First-principles data

Bi<sub>2</sub>InSb<sub>3</sub>Te<sub>9</sub> (Cm), sheet, number of layers: 2 by PBE+D3(BJ) (remark: doubtful) => electron affinity (EA) 4.6 eV
Pb<sub>2</sub>SeS (P4/mmm), (110) slab, slab thickness = 9.2 Å by PBE => electron affinity (EA) 3.7 eV
InP, (110) film, ~8 Å thick, outermost P replaced by N by PBE => electron affinity (EA) 4.6 eV
ZnCd<sub>3</sub>Se<sub>4</sub> (I-42m), sheet, number of layers: 2 by LDA => electron affinity (EA) 4.7 eV
1T-HfSe<sub>2</sub> (P-3m1), sheet, 1L by HSE06@PBE => electron affinity (EA) 4.6 eV
In<sub>2</sub>GaP<sub>2</sub>As (Imm2), (010) slab, slab thickness = 18.4 Å by LDA => electron affinity (EA) 4.5 eV
Al2S3 (R-3c), (0001) surface, 5.4 Å film by r2SCAN => electron affinity (EA) 3.8 eV
InAl<sub>2</sub>Sb<sub>3</sub> (P3m1), (11-20) slab, slab thickness = 4.4 Å by HSEsol => electron affinity (EA) 3.6 eV
zincblende TiC, (110) slab, slab thickness = 14.9 Å by HSE06 => electron affinity (EA) 3.1 eV
GaAlO<sub>3</sub>, (100) film, approximately 12 Å thick, indexed in the unit cell of the ordered structure by HSE06@PBE => electron affinity (EA) 3.4 eV
Ga<sub>2</sub>AlP<sub>2</sub>Sb (I-4m2), (100) slab, slab thickness = 4.1 Å by PBE => electron affinity (EA) 3.8 eV
AlBN<sub>2</sub> (P3m1), (11-20) slab, slab thickness = 5.7 Å by HSE06 => electron affinity (EA) 2.4 eV